clean Cu(111), C atom (bonded to 3 H and N; one of 4 alike) of intact adsorbed Hf(NEtMe)4, 0.67 nm⁻² coverage
functional: r2SCAN ΔSCF on r2SCAN+rVV10 geometries
remark: its lab check passed, but had no case like this
core-level C 1s binding energy (from the Fermi level, calibrated to one measured line): 285.32 eV

AlN(0001) slab with three F adatoms per four first-layer Al atoms, C atom (bonded to O, and to Al of the surface) of intact adsorbed CO, 1.00 nm⁻² coverage
functional: PBEsol ΔSCF on r2SCAN+rVV10 geometries
remark: its lab check passed, but had no case like this; the slab has an unscreened polarization field; the slab's own field lowers the top's lines by roughly 0.55 eV against the substrate's; a bond of the surface opens; less sure, as electrons probably drifted into a level that the hole pulls down
core-level C 1s binding energy (from the vacuum level of the adsorbate-free surface, calibrated to one measured line): 295.14 eV

a-SiO$_{2}$ functionalized with OH at 4.1 groups/nm², C atom (bonded to 3 H and C; one of 8 alike) of intact adsorbed Hf(OiPr)4, 0.34 nm⁻² coverage
functional: r2SCAN ΔSCF on r2SCAN+rVV10 geometries
remark: its lab check passed, but had no case like this; one small patch, and a learned potential made the glass; the surface is metastable, as it has a lower form; at best metastable, as a reacted form is lower
core-level C 1s binding energy (from the vacuum level of the adsorbate-free surface, calibrated to one measured line): 289.96 eV

clean Mo(110), C atom (bonded to H and 2 C, and to Mo of the surface; C-C 1.43 to 1.45 Å, C-surface Mo 2.20 Å; one of 2 alike) of intact adsorbed SiPh(OMe)3, 0.65 nm⁻² coverage
functional: PBEsol ΔSCF on r2SCAN+rVV10 geometries
remark: its lab check passed, but had no case like this
core-level C 1s binding energy (from the Fermi level, calibrated to one measured line): 284.08 eV

(2×1)-reconstructed Si$_{0.5}$Ge$_{0.5}$(100) with each dimer atom capped by a single Cl, C atom (in C4H10Ga; bonded to 2 H, C and Ga; one of 2 alike) of reacted GaEt3 (split into C4H10ClGa (with Cl from the slab, on Cl) and C2H5 (on Ge)), 0.82 nm⁻² coverage
functional: HSE06 ΔSCF on r2SCAN+rVV10 geometries
remark: its lab check passed, but had no case like this; one random arrangement of the alloy; other products may be lower
core-level C 1s binding energy (from the vacuum level of the adsorbate-free surface, calibrated to one measured line): 289.17 eV

NH-terminated TiN(111) (1 ML of NH on the sites of the next N layer), C atom (in C2H5Zn; bonded to 2 H, C and Zn) of the adsorbed product of the step N-H* + ZnEt2 → N-ZnEt* + C2H6, 1.08 nm⁻² coverage
functional: PBEsol ΔSCF on r2SCAN+rVV10 geometries
remark: its lab check passed, but had no case like this; an idealized termination; the product may have lower forms; the hole is probably overscreened in this small cell
core-level C 1s binding energy (from the Fermi level, calibrated to one measured line): 284.75 eV

β-Si3N4(0001) with 6.0 NH2 and 6.0 NH per nm², C atom (in a molecule with no bond to the surface; bonded to 3 H and N; one of 6 alike) of intact adsorbed HfCp(NMe2)3, coverage 0.67 per nm²
functional: r2SCAN ΔSCF on r2SCAN+rVV10 geometries
remark: its lab check passed, but had no case like this
core-level C 1s binding energy (from the vacuum level of the adsorbate-free surface, calibrated to one measured line): 290.18 eV

amorphous Al2O3 with 7.2 OH per nm², C atom (bonded to 3 C and Hf; one of 2 alike) of intact adsorbed Hf(MeCp)2Me(OMe), coverage 0.45 per nm²
functional: r2SCAN ΔSCF on r2SCAN+rVV10 geometries
remark: its lab check passed, but had no case like this; one small patch, and a learned potential made the glass; the surface is metastable, as it has a lower form; a bond of the surface opens
core-level C 1s binding energy (from the vacuum level of the adsorbate-free surface, calibrated to one measured line): 289.58 eV

dimerized Si(100) (2×1) with a monolayer of Cl, one on each dimer atom, C atom (in C4H12O4Ti; bonded to 3 H and O; one of 4 alike) of reacted Ti(OMe)4 (turned into C4H12ClO4Ti (with Cl from the slab, on Si)), 0.85 nm⁻² coverage
functional: HSE06 ΔSCF on r2SCAN+rVV10 geometries
remark: its lab check passed, but had no case like this; other products may be lower
core-level C 1s binding energy (from the vacuum level of the adsorbate-free surface, calibrated to one measured line): 291.87 eV

0.25 ML O(fcc)/Ir(111)-(2×2), C atom (bonded to N and 3 C) of intact adsorbed tBuNH2, 0.98 nm⁻² coverage
functional: r2SCAN ΔSCF on r2SCAN+rVV10 geometries
remark: its lab check passed, but had no case like this
core-level C 1s binding energy (from the Fermi level, calibrated to one measured line): 285.81 eV

hydroxylated (111) surface of bixbyite-type Y$_{2}$O$_{3}$ with a bridging OH coverage of 3.1 nm⁻², C atom (in C2H5S; bonded to 2 H, C and S) of reacted EtSH (split into C2H5S (on Y) and H (on O)), 0.52 nm⁻² coverage
functional: r2SCAN ΔSCF on r2SCAN+rVV10 geometries
remark: its lab check passed, but had no case like this; other products may be lower
core-level C 1s binding energy (from the vacuum level of the adsorbate-free surface, calibrated to one measured line): 289.30 eV

monoclinic ZrO$_{2}$($\bar{1}$11) hydroxylated to 4.5 bridged OH groups/nm², C atom (bonded to 2 H, N and C; one of 4 alike) of intact adsorbed Zr(NEtMe)4, 0.75 nm⁻² coverage
functional: HSE06 ΔSCF on r2SCAN+rVV10 geometries
remark: its lab check passed, but had no case like this; a bond of the surface opens
core-level C 1s binding energy (from the vacuum level of the adsorbate-free surface, calibrated to one measured line): 289.91 eV